Simulation summary

Q: What does rVV10 give for ordered Ge₀.₅Sn₀.₅Se₀.₇₅Te₀.₂₅ (Amm2, orthorhombic)?
A: The CBM effective mass is 0.26 m_e.

Task: estimate the SevenNet-0 (machine-learned potential) result for BiAl₂BO₆ (C2, monoclinic) (remark: doubtful: the cell and its end members may not have kept one structure).
Answer: BiB₃O₆–BiAl₃O₆ mixing energy (C2 endmembers as reference) 26.85 meV per atom

Q: What does r²SCAN give for an As dopant on a Mg site (As_Mg) in dimagnesium silicate (I4₁/amd, tetragonal) (1 in 8)?
A: The net magnetic moment of the simulation cell (spin only) is 0.999 Bohr magnetons and the maximum atom-resolved spin moment is 0.334 Bohr magnetons.

Task: estimate the r²SCAN result for Y4N2STe2 (C2/m).
Answer: ΔEf -1.98 eV per atom

Q: What does PBEsol+DMFT give for the (100) surface of HfFeNiSi2 (I-4m2) (5.5 Å film)?
A: The long-time d-shell moment in the paramagnet (maximum over sites) is 0.926 Bohr magnetons, the largest equal-time local magnetic moment of any d shell is 1.888 Bohr magnetons and the quasiparticle mass enhancement is 1.726.

Q: What does r2SCAN+rVV10 give for an Ag dopant on a Ru site (Ag_Ru) (site 3 of 3) in MgY₆Ru₅ (C2/m, monoclinic) (1 in 10) (remark: doubtful: it includes the strain energy of another functional's geometry)?
A: The energy of substitution is -0.31 eV.

Q: What does HSEsol+SOC give for a two-dimensional (2D) nanosheet of ordered Hf₀.₇₅Ti₀.₂₅S₂ (R3̄m, rhombohedral) (2 layers)?
A: The calculated band gap Eg is 1.34 eV.

Task: estimate the GAM result for ScAgSnS₃(010) (Cmcm, orthorhombic) (20.5 Å film).
Answer: ionization potential (IP) 5.05 eV